DFT results

At the r2SCAN ΔSCF on r2SCAN+rVV10 geometries level, an O atom (bonded to H and C, and to Ta of the surface) of intact adsorbed CF3COOH on bare cubic TaN(100), distorted (coverage 0.65 per nm²) (remark: not checked against measurements; the thin slab distorts; the surface is metastable, as it has a lower form; the slab is probably too thin, so it may be 0.4 eV off) shows a core-level O 1s binding-energy shift (relative to O bonded to H and C in gaseous CF3COOH, after adding the adsorbate-free surface's work function) of -4.74 eV, an initial-state part of the O 1s shift (relative to O bonded to H and C in gaseous CF3COOH, after adding the adsorbate-free surface's work function) of -1.57 eV and a final-state (screening) part of the O 1s shift (relative to O bonded to H and C in gaseous CF3COOH, after adding the adsorbate-free surface's work function) of -3.17 eV.
According to r2SCAN+rVV10, a 4-atom palladium cluster adsorbed on the α-cristobalite SiO2(101) surface bearing 2.4 trimethylsiloxy and 2.4 OH groups per nm² (lowest-energy structure found, unreacted with the surface) (remark: this method missed its lab check; may include a change of the surface itself; an atom lies within the surface; rests on an intact structure that is metastable against reacting with the surface) has a binding energy per atom against isolated adatoms (positive if bound) of 0.59 eV, an energy to detach one atom as an isolated adatom of 1.47 eV and an energy to split into adsorbed clusters of 2 and 2 atoms of 1.81 eV.
At the harmonic transition-state theory on r2SCAN+rVV10//rev-vdW-DF2 level, the reaction Co(CO)3(NO)* → Co(CO)3* + NO* on Al/Co-terminated CoAl(110) precovered with 3.3 C2H5 per nm² (0.91 nm² cell) (remark: the same calculation in rev-vdW-DF2 missed its lab check on clean surfaces' barriers; the energy of spin polarization is rev-vdW-DF2's; the barrier may be too high, as the path starts above the reactants' lowest state; the program warned about an electronic state; the slab's lower magnetic state isn't used; may be too fast, as any rise to the separated fragments isn't counted) shows a log10 of the forward rate constant in s⁻¹ (200 °C) of 1.3, a log10 of the forward rate constant in s⁻¹ (300 °C) of 3.4 and a log10 of the forward rate constant in s⁻¹ (400 °C) of 4.9.
At the r2SCAN level, Se on O's site in HfZrO4 in P-1 (an ordered alloy, on the 2i site with 1 Hf + 2 Zr + 1 O neighbours at a mean 2.20 Å) shows a distance from the Se atom to its nearest neighbour, O (charge +6) of 1.74 Å, a displacement of the Se atom from the lattice site (charge +6) of 1.84 Å, a distance from the Se atom to its nearest neighbour, O (charge +4) of 1.81 Å, a displacement of the Se atom from the lattice site (charge +4) of 1.85 Å, a distance from the Se atom to its nearest neighbour, O (charge +2) of 1.99 Å and a displacement of the Se atom from the lattice site (charge +2) of 1.44 Å.
According to r2SCAN on r2SCAN+rVV10 geometries, a surface Pt atom (bonded to 9 Pt, and to C of the adsorbate; 0.1 Å above the adsorbate-free surface's top heavy atom; one of 5 alike) beside the adsorbed product of the step W(CO)6 → W(CO)5* + CO* on bare Pt(111) (coverage 0.94 per nm²) (remark: the program warned about the relaxation's electronic state; the product may have lower forms) has a Bader charge of Pt (ground state) of 0.03 e, a Bader charge of Pt (with the core hole, counting its charge) of 0.10 e and a range of the initial-state Pt 4f7/2 shifts over the like atoms (highest less lowest) of 0.09 eV.
According to LDA, polar o-phase (Pca21) Hf0.25Zr0.75O2 containing uncompensated O vacancies at a site concentration of 3.12% (zero stress, single Zr24Hf8O62 SQS, homogeneous polarization switching via Pbcm, O ions crossing the cation planes) (remark: not checked against measurements; a harder search found a lower structure) has a switching barrier of 112.8 meV per formula unit and an energy of the reversed state relative to the start, with the dopants left in place of 3.4 meV per formula unit.
According to PBE0-D3(BJ)/SMD//B3LYP-D4 with 12 explicit outer waters, the aqueous equilibrium [TaO(OH)4(H2O)]⁻ + C3H6O3 ⇌ [Ta(C3H4O3)(OH)4]⁻ + 2 H2O (ligand, in any protonation state: L-lactate) (remark: not checked against measurements, and ωB97M-V/SMD's mean absolute error on binding constants is 2.5 log units) has a log10 of the equilibrium constant at 25 °C of 11.5.
At the HSE06//r2SCAN+rVV10 level, the reaction O(surface) + Br2(g) → 2 Br(surface) + 1/2 O2(g) on bare tetragonal SrTiO3(001), TiO2-ended, after 5.0 O per nm² were each replaced by 2 Br (1.21 nm² supercell) (remark: not checked against measurements; a rebuilt layer, which a real surface needn't reach) shows a mean reaction energy (from zero up to this coverage) of 0.26 eV.
According to rev-vdW-DF2, the band of the rock of CH3 bonded to Ga (2 modes per cell) at the reacting site after the step O-GaMe2* + H2O → O-GaMe(OH)* + CH4 (earlier: GaMe3 binds at O-H and loses Me as CH4) on a-InGaZnO4 terminated by OH at an areal density of 6.9 nm⁻² (1.2 nm² surface cell) (remark: such values missed their lab check in r2SCAN+rVV10; one small patch, and a learned potential made the glass; the product may have lower forms) has a harmonic wavenumber (intensity-weighted mean) of 737 cm-1.
At the r2SCAN on HSE06 geometries level, Os incorporated on the Al sublattice (Os_Al) in corundum (alumina) (charge -2, spin 1/2, about C1 symmetry, nucleus: O with 4 Al at 1.84 to 2.01 Å, 3.2 Å from the atom with the most spin) (remark: this charge is never the stable one) shows a quadrupole coupling eQVzz/h of ¹⁷O of 1.95 MHz and a net spin on the atom (in its Voronoi cell) of 0.007 electrons.
At the r2SCAN level, In incorporated on the N sublattice (In_N) in cubic TiN (titanium nitride) in Fm-3m shows a Bader charge of In of -0.62 e, a magnetic moment of In of 0 μB, a relaxation volume of 19.0 Å³, a shortest In-Ti distance of 2.39 Å and a shortest In-N distance of 3.02 Å.
According to r2SCAN ΔSCF on r2SCAN+rVV10 geometries, an O atom (in C11H10Co2O5; bonded to C, and to Mo of the surface; one of 2 alike) of the adsorbed product of the step CCTBA → CO* + C11H10Co2O5* (CCTBA dissociates at its Co-C bond) on pristine Mo(110) (adsorption density 0.89 nm⁻²) (remark: not checked against measurements; the product may have lower forms) has a core-level O 1s binding-energy shift (relative to O bonded to C in gaseous CCTBA, after adding the adsorbate-free surface's work function) of -4.00 eV, an initial-state part of the O 1s shift (relative to O bonded to C in gaseous CCTBA, after adding the adsorbate-free surface's work function) of -0.91 eV and a final-state (screening) part of the O 1s shift (relative to O bonded to C in gaseous CCTBA, after adding the adsorbate-free surface's work function) of -3.09 eV.
At the ωB97X-D3(BJ) level, the gas-phase product complex Hf(N(CH3)2)I3·Al(N(CH3)2)2I from the ligand exchange HfI4 + Al(N(CH3)2)3 (spin singlet) shows a Hf-I distance (bond that the reaction breaks) of 4.34 Å, a Hf-I Mayer bond order (bond that the reaction breaks) of 0.00, a Al-N distance (bond that the reaction breaks) of 1.94 Å, a Al-N Mayer bond order (bond that the reaction breaks) of 0.60, a Hf-N distance (bond that the reaction forms) of 2.24 Å and a Hf-N Mayer bond order (bond that the reaction forms) of 0.67.
According to r2SCAN ΔSCF on r2SCAN+rVV10 geometries, a surface Ge atom (bonded to 3 Ge, and to C of the adsorbate; 0.5 Å below the adsorbate-free surface's top heavy atom) beside intact adsorbed acetone on unpassivated germanium (100) in the p(2×2) tilted-dimer structure (adsorption density 0.78 nm⁻²) (remark: a 3p hole stands in for the 3d one) has a core-level Ge 3d5/2 binding energy (from the vacuum level of the adsorbate-free surface, calibrated to one measured line) of 33.60 eV, a core-level Ge 3d5/2 binding-energy shift (relative to the substrate's own line) of -0.20 eV, an initial-state part of the Ge 3d5/2 shift (relative to the substrate's own line) of -0.23 eV and a final-state (screening) part of the Ge 3d5/2 shift (relative to the substrate's own line) of 0.03 eV.
According to HISS, a regular Hf atom (as a self-trapping site) near the interface of HfO2/nitrided SiO2 on Si(001) (3.3 Å into the amorphous HfO2 from interface 3, the second interface of SiO2 with HfO2, at a site bonded to 5 O, Fermi level at the VBM of Si) (remark: one site in one model; not checked against measurements) has a formation energy from the neutral site as built (charge 0) of 0.00 eV.
At the LAK + Landauer transport level, Ti at the Si site of the Σ5 (310) symmetric tilt grain boundary about [001] in fluorite CoSi2 (areal solute density 1.12 atoms/nm²) (remark: the same calculation in r2SCAN missed its lab check on pure metals' clean boundaries; a lower structure may exist; may not be converged) shows a specific resistance added to the clean boundary's of 0.24 fΩ m², a specific resistance of 2.71 fΩ m², a mean electron reflection probability of 68.1 % and a Landauer conductance per area of 0.2512 ×10¹⁵ S/m².
According to HSE06 ΔSCF on r2SCAN geometries, a Ga atom (neighbours O at 1.87, 1.92, 1.98 and 2.13 Å; H at 1.63 Å; nearest metal Ga at 3.11 Å; 1.63 Å from the defect) at interstitial H (charge -1; as H on metal; nearest metals Ga at 1.6 Å, Ga at 2.0 Å, Ga at 2.9 Å, Ga at 3.0 Å and In at 3.1 Å) in amorphous oxide of In and Ga in the atomic ratio 1:2 (remark: not checked against measurements; a learned potential made the glass; usually not the lowest form at this charge; without the cell's charged background, about 0.2 eV higher per unit of positive charge) has a core-level Ga 2p binding-energy shift (relative to its element's mean in the defect-free film) of -0.45 eV.
At the r2SCAN ΔSCF on r2SCAN+rVV10 geometries level, an O atom (bonded to H and C; accepting an H bond from O, donating 2 H bonds to O) of intact adsorbed acetylacetone (enol) on hydroxylated monoclinic HfO2(-111), with 2.3 terminal OH, 2.3 bridging OH and 2.3 H2O per nm² (coverage 0.76 per nm²) (remark: not checked against measurements; at best metastable, as a reacted form is lower) shows a core-level O 1s binding-energy shift (relative to O bonded to H and C in gaseous Hacac) of 0.49 eV, an initial-state part of the O 1s shift (relative to O bonded to H and C in gaseous Hacac) of 1.59 eV and a final-state (screening) part of the O 1s shift (relative to O bonded to H and C in gaseous Hacac) of -1.10 eV.
According to r2SCAN, In at the Σ5 (210)[001] symmetric tilt grain boundary in fcc Rh (one solute atom per 0.81 nm²) (remark: only its sign was checked against measurements; the host has moments that may be an artifact) has a Rice-Wang change in the work of separation per solute atom (negative if embrittling) (solute at its most stable site on either fracture surface) of -0.95 eV and a change in the work of separation per area (solute at its most stable site on either fracture surface) of -0.19 J/m².
According to r2SCAN, an O atom (bonded to 1 Ga and 3 Zn; 3.90 Å from the defect) at an O vacancy (charge 0; the missing O was bonded to 1 Ga and 3 Zn; nearest metals Ga at 1.4 Å, Zn at 1.7 Å, Zn at 1.8 Å, Zn at 2.5 Å and Zn at 3.5 Å) in a-In–Ga–Zn–O with cation ratio In:Ga:Zn = 1:3:6 (remark: not checked against measurements; a learned potential made the glass; with the core hole its sign may differ) has an initial-state O 1s binding-energy shift (relative to its element's mean in the defect-free film) of 0.09 eV and an initial-state O 1s binding-energy shift (relative to the same atom without the defect) of -0.22 eV.
At the r2SCAN+rVV10 level, the ligand transfer F* + GaCl3 → Cl* + GaFCl2, which hands Cl to a top Hf atom (originally bonded to 6 F) on HfF4 (100) (1.52 nm² supercell) shows a zero-point correction to the activation barrier (from the adsorbed state) of -0.01 eV, a zero-point correction to the transition-state energy (relative to the separated reactants) of 0.03 eV, a zero-point correction to the adsorption energy before reaction of 0.04 eV and a zero-point correction to the reaction energy (from the separated reactants to the separated products) of 0.00 eV.
According to r2SCAN on HSE06 geometries, La incorporated on the Zr sublattice next to an O vacancy (La_Zr–V_O) in baddeleyite (zirconia) (charge 0, spin 1/2, on the O site with 3 Zr at a mean 2.09 Å, about C1 symmetry, nucleus: O with 4 Zr at 2.16 to 2.31 Å, 5.65 Å from the atom with the most spin) has a quadrupole coupling eQVzz/h of ¹⁷O of -0.92 MHz and a net spin on the atom (in its Voronoi cell) of 0.015 electrons.
At the r2SCAN on r2SCAN+rVV10 geometries level, the reaction La-O + CH3OH → La-OCH3 + H-O of one molecule with one La-O bond in amorphous La2Si2O7 (at one 2.74 Å bond picked as typical, with the attacked La bonded to 7 O, and the leaving O to 4 La at angles of 94°, 105° and 133° to the bond) (remark: barely checked against measurements; a learned potential made the glass; other bonds change too; probably about 0.2 eV too low, to judge by coupled cluster on molecules; the search is unsure in glasses with a metal) shows a transition-state energy (relative to the free gas and the empty glass) of 2.13 eV and an activation barrier (from the molecule's lowest state beside the bond) of 0.21 eV.
According to HSE06 on r2SCAN geometries, a Zn atom (bonded to 4 O; 3.23 Å from the defect) at an O vacancy holding one H (charge +1; as H on metal; the missing O was bonded to 3 In and 1 Zn; nearest metals In at 2.1 Å, Zn at 2.4 Å, In at 2.6 Å, In at 2.7 Å and In at 3.0 Å) in amorphous In-Zn oxide (In:Zn = 2:1) (remark: such values missed their lab check; a learned potential made the glass; includes a lasting rearrangement of the glass) has a quadrupole coupling C_Q of ⁶⁷Zn of 17.9 MHz.